* nickel manganese tungsten oxide NiMn2WO6 (R3): r2SCAN+U K0 156 GPa
* titanium cobalt boride TiCo3B (P4/mbm): r2SCAN meta-GGA K0 229 GPa
* barium technetium oxide Ba2TcO3 (Immm): r2SCAN meta-GGA K0 94 GPa
* Cs3In5Ga4 intermetallic (I-4m2): r2SCAN+rVV10 K0 33 GPa
* copper oxide CuO (C2/c): r2SCAN+U K0 157 GPa
* lanthanum yttrium hydride LaY2H6 (I4/mmm): r2SCAN meta-GGA K0 77 GPa
* La2Th2Pu intermetallic (I4/mmm): r2SCAN+rVV10 K0 40 GPa
* hafnium titanium carbide Hf2TiC3 (P-3m1): r2SCAN meta-GGA K0 247 GPa